Simulation summary

Ag4 Ca1 Ga2 Zn1 (R-3m) / DFT-r2SCAN / imaginary part of the interband dielectric function at 3 eV 10 / imaginary part of the interband dielectric function at 5 eV 3.4
Mg3 Pd1 Sr1 (P2_1/m) / DFT-r2SCAN / imaginary part of the interband dielectric function at 3 eV 4.8 / imaginary part of the interband dielectric function at 5 eV 2.2
Au1 Ga3 Mg2 (Pmm2) / DFT-r2SCAN / imaginary part of the interband dielectric function at 3 eV 14 / imaginary part of the interband dielectric function at 5 eV 3.6
Bi1 Sb2 Sc3 (C2/c) / r²SCAN+rVV10 / imaginary part of the interband dielectric function at 0.5 eV 5.3 / imaginary part of the interband dielectric function at 0.75 eV 5.1 / imaginary part of the interband dielectric function at 1 eV 14 / imaginary part of the interband dielectric function at 1.25 eV 17 / imaginary part of the interband dielectric function at 1.5 eV 17 / imaginary part of the interband dielectric function at 2 eV 16
Cu1 Mg1 Rh1 Sc1 (F-43m) / DFT-r2SCAN / imaginary part of the interband dielectric function at 3 eV 11 / imaginary part of the interband dielectric function at 5 eV 8.5
Ir1 Nb14 W1 (Cmmm) / DFT-r2SCAN / imaginary part of the interband dielectric function at 0.5 eV 104 / imaginary part of the interband dielectric function at 0.75 eV 45 / imaginary part of the interband dielectric function at 1 eV 34 / imaginary part of the interband dielectric function at 1.25 eV 34 / imaginary part of the interband dielectric function at 1.5 eV 29 / imaginary part of the interband dielectric function at 2 eV 25
As2 In1 Pd7 Te2 (I4/mmm) / DFT-r2SCAN / imaginary part of the interband dielectric function at 3 eV 8.6 / imaginary part of the interband dielectric function at 5 eV 4.6
CuZn2Ga (Cmcm) / DFT-r2SCAN / imaginary part of the interband dielectric function at 0.5 eV 21 / imaginary part of the interband dielectric function at 0.75 eV 31 / imaginary part of the interband dielectric function at 1 eV 26 / imaginary part of the interband dielectric function at 1.25 eV 39 / imaginary part of the interband dielectric function at 1.5 eV 38 / imaginary part of the interband dielectric function at 2 eV 50
bilayer manganite Sr2LaMn2O7 / r²SCAN+U / imaginary part of the interband dielectric function at 0.5 eV 1.9 / imaginary part of the interband dielectric function at 0.75 eV 2.0 / imaginary part of the interband dielectric function at 1 eV 1.6 / imaginary part of the interband dielectric function at 1.25 eV 1.3 / imaginary part of the interband dielectric function at 1.5 eV 1.4 / imaginary part of the interband dielectric function at 2 eV 1.5
In1 La2 Mg1 (Fm-3m) / DFT-r2SCAN / imaginary part of the interband dielectric function at 0.5 eV 11 / imaginary part of the interband dielectric function at 0.75 eV 50 / imaginary part of the interband dielectric function at 1 eV 47 / imaginary part of the interband dielectric function at 1.25 eV 34 / imaginary part of the interband dielectric function at 1.5 eV 28 / imaginary part of the interband dielectric function at 2 eV 22
YbCuSb (P63/mmc) / DFT-r2SCAN / imaginary part of the interband dielectric function at 3 eV 12 / imaginary part of the interband dielectric function at 5 eV 7.9
Pt1 Sn1 Zr1 (P6_3mc) / DFT-r2SCAN / imaginary part of the interband dielectric function at 3 eV 19 / imaginary part of the interband dielectric function at 5 eV 14
Hf3 Mg5 (P4/mmm) / DFT-r2SCAN / imaginary part of the interband dielectric function at 0.5 eV 62 / imaginary part of the interband dielectric function at 0.75 eV 54 / imaginary part of the interband dielectric function at 1 eV 66 / imaginary part of the interband dielectric function at 1.25 eV 78 / imaginary part of the interband dielectric function at 1.5 eV 57 / imaginary part of the interband dielectric function at 2 eV 19
ScNbC2 (P63/mmc) / DFT-r2SCAN / imaginary part of the interband dielectric function at 0.5 eV 29 / imaginary part of the interband dielectric function at 0.75 eV 29 / imaginary part of the interband dielectric function at 1 eV 29 / imaginary part of the interband dielectric function at 1.25 eV 30 / imaginary part of the interband dielectric function at 1.5 eV 25 / imaginary part of the interband dielectric function at 2 eV 14
Au7 Ba1 Ge2 (Cmmm) / DFT-r2SCAN / imaginary part of the interband dielectric function at 3 eV 11 / imaginary part of the interband dielectric function at 5 eV 4.6
Ga2 La1 Ni1 Rh1 (P4/nmm) / DFT-r2SCAN / imaginary part of the interband dielectric function at 0.5 eV 72 / imaginary part of the interband dielectric function at 0.75 eV 54 / imaginary part of the interband dielectric function at 1 eV 42 / imaginary part of the interband dielectric function at 1.25 eV 30 / imaginary part of the interband dielectric function at 1.5 eV 24 / imaginary part of the interband dielectric function at 2 eV 21